Calculated properties

compound & symmetry & case & theory & remark & result \\
\hline
antipolar Pbca phase of HfO$_2$ with Gd and Nb substituted on 12.5% and 12.5% of the cation sites, respectively & - & zero stress, one Hf$_{24}$Gd$_4$Nb$_4$O$_{64}$ special quasirandom structure (SQS) & HSE06 on r2SCAN+rVV10 geometries & not checked against measurements; 4f levels left out & theoretical band gap (counting any defect levels) 4.36 eV \\
Ga$_{0.75}$Sc$_{0.25}$N (wurtzite), Y content 2.08% of cation sites & - & zero stress, one Ga$_{35}$Sc$_{12}$YN$_{48}$ special quasirandom structure (SQS) & HSE06 on r2SCAN+rVV10 geometries & this method missed its lab check & theoretical band gap (counting any defect levels) 3.62 eV \\
Mg/O co-substituted wurtzite AlN (8.33% of cation sites Mg, 8.33% of anion sites O) & - & zero stress, one Al$_{44}$Mg$_4$N$_{44}$O$_4$ special quasirandom structure (SQS) & DFT-PBEsol & the same calculation in HSE06 missed its lab check & theoretical band gap (counting any defect levels) 3.61 eV \\
m-phase Hf$_{0.5}$Zr$_{0.5}$O$_2$ (P21/c), Nb dopant at 12.5% of cation sites, compensating cation vacancies at 3.12% of cation sites & - & zero stress, one Zr$_{14}$Hf$_{13}$Nb$_4$O$_{64}$ special quasirandom structure (SQS) & HSE06 on r2SCAN+rVV10 geometries & not checked against measurements & theoretical band gap (counting any defect levels) 4.61 eV \\
rutile TiO2 & - & (100) film strained 25% of the way to the lattice of RhO2, space group Pnnm & DD-PBE0 on r2SCAN+rVV10 geometries & not checked against measurements & theoretical band gap 2.97 eV \\
Hf$_{0.5}$Zr$_{0.5}$O$_2$:Ca (Pca2₁, 3.12% cation-site substitution, 1.56% of O sites vacant for charge balance) & - & ε$_{xx}$ = ε$_{yy}$ = +3% referred to the polar phase's (001) plane, this phase's own lowest-energy orientation, one SQS realization, Zr$_{16}$Hf$_{15}$CaO$_{63}$ & HSE06 on r2SCAN+rVV10 geometries & not checked against measurements & theoretical band gap (counting any defect levels) 5.16 eV \\
MoF6 & Pnma & - & optB88-vdW//rev-vdW-DF2 & has imaginary modes; on a k-mesh that can miss the band edges & theoretical band gap 4.07 eV \\
perovskite SrHfO3 with 2 La for Sr and 1 Sr vacancy in 8 formula units & - & lowest arrangement found, stress-free, space group Pm & r2SCAN+rVV10 & not checked against measurements & theoretical band gap 4.77 eV \\
gadolinium and cerium co-doped monoclinic HfO$_2$ (P21/c) on 6.25% and 3.12% of cation sites respectively, with 1.56% of O sites vacant for charge compensation & - & zero stress, one Hf$_{29}$Gd$_2$CeO$_{63}$ special quasirandom structure (SQS) & HSE06 on r2SCAN+rVV10 geometries & not checked against measurements; 4f levels left out & theoretical band gap (counting any defect levels) 3.59 eV \\
wurtzite Al0.75Sc0.25N with Zr on 6.25% of the cation sites and compensating vacancies on 2.08% of the cation sites & - & (0001) film at -2% biaxial strain, one quasi-random Al32Sc12Zr3N48 cell & DFT-r2SCAN & the same calculation in HSE06 missed its lab check & theoretical band gap (counting any defect levels) 2.73 eV \\
polar orthorhombic (Pca21) HfO2 with La on 6.25% of the cation sites and compensating vacancies on 1.56% of the O sites & - & stress-free, one quasi-random Hf30La2O63 cell & DFT-HSE06 & not checked against measurements & theoretical band gap (counting any defect levels) 5.11 eV \\
Ga$_{0.75}$Sc$_{0.25}$N (wurtzite), In content 16.7% of cation sites & - & zero stress, one Ga$_{28}$Sc$_{12}$In$_8$N$_{48}$ special quasirandom structure (SQS) & DFT-PBEsol & the same calculation in HSE06 missed its lab check & theoretical band gap (counting any defect levels) 1.88 eV \\
polar orthorhombic (Pca21) HfO2 with Ba on 3.12% of the cation sites and compensating vacancies on 1.56% of the O sites & - & clamped to the polar phase's (111) plane at 0% biaxial strain, in its own lowest orientation, one quasi-random Hf31BaO63 cell & HSE06 on r2SCAN+rVV10 geometries & not checked against measurements & theoretical band gap (counting any defect levels) 5.58 eV \\
Mg-doped tetragonal (P42/nmc) HfO$_2$ with Mg on 6.25% of cation sites and compensating vacancies on 3.12% of O sites & - & zero stress, one Hf$_{30}$Mg$_2$O$_{62}$ special quasirandom structure (SQS) & DFT (LDA) & not checked against measurements; the tetragonal cell is distorted, and is tetragonal only on average & theoretical band gap (counting any defect levels) 4.27 eV \\
RP-phase Sr$_3$Ti$_2$O$_7$ co-doped with 1 La at the Sr site and 1 Sc at the Ti site per 2 f.u. & - & space group P1, fully optimized lattice, most stable atomic arrangement found & HSE06 on r2SCAN+rVV10 geometries & not checked against measurements & theoretical band gap 3.27 eV \\
anatase TiO2 with 4 interstitial H and 1 Ti vacancy in 16 formula units & - & lowest-energy configuration found, relaxed to zero stress, space group P-4 & DD-PBE0 on r2SCAN+rVV10 geometries & not checked against measurements & theoretical band gap 3.52 eV \\
perovskite (SrTiO$_3$)_8 containing 6 Sr-site La and 6 Ti-site Al & - & one quasi-random cell, stress-free, space group Ama2 & HSE06 on r2SCAN+rVV10 geometries & not checked against measurements & theoretical band gap 4.30 eV \\
RuI$_3$ & Pmmn & - & rev-vdW-DF2 & on a k-mesh that can miss the band edges & theoretical band gap 0.08 eV \\
polar orthorhombic (Pca21) Hf0.5Zr0.5O2 with Lu on 12.5% of the cation sites and compensating vacancies on 3.12% of the O sites & - & stress-free, one quasi-random Hf14Zr14Lu4O62 cell, uniform polarization reversal with oxygen crossing the cation planes, through Pbcm & HSE06 on r2SCAN+rVV10 geometries & - & theoretical band gap (at the transition state) 4.81 eV \\
yttrium and tantalum co-doped tetragonal-phase ZrO$_2$ (P42/nmc), at 6.25% and 6.25% of cation sites, respectively & - & ε$_{xx}$ = ε$_{yy}$ = -2% referred to the polar phase's (001) plane, this phase's own lowest-energy orientation, one SQS realization, Zr$_{28}$Y$_2$Ta$_2$O$_{64}$ & HSE06 on r2SCAN+rVV10 geometries & not checked against measurements & theoretical band gap (counting any defect levels) 5.46 eV \\
bilayer of α-In2Se3-type Ga2Se3 (fourfold side down) in AbBcA BcCaB stacking & - & sites labeled bottom to top, uppercase for anions and lowercase for cations & r2SCAN+rVV10 & not checked against measurements & theoretical band gap 0.29 eV \\
ZnO (wurtzite), Mg content 33.3% of cation sites & - & zero stress, one Zn$_{32}$Mg$_{16}$O$_{48}$ special quasirandom structure (SQS) & r2SCAN+rVV10 & the same calculation in HSE06 missed its lab check & theoretical band gap (counting any defect levels) 2.03 eV \\
(Mg, Ti)-codoped w-GaN with Mg on 25% and Ti on 25% of cation sites & - & stress-free, one Ga$_{24}$Mg$_{12}$Ti$_{12}$N$_{48}$ SQS, most favourable unconstrained ferroelectric reversal path identified in a cell of 48 f.u. & HSE06 on r2SCAN+rVV10 geometries & - & theoretical band gap (at the transition state) 2.69 eV \\
lanthanum-doped HfO$_2$, monoclinic P21/c polymorph, 6.25% cation-site substitution, 1.56% of O sites vacant as compensation & - & ε$_{xx}$ = ε$_{yy}$ = +2% referred to the polar phase's (111) plane, this phase's own lowest-energy orientation, one SQS realization, Hf$_{30}$La$_2$O$_{63}$ & DFT-PBEsol & not checked against measurements & theoretical band gap (counting any defect levels) 3.61 eV \\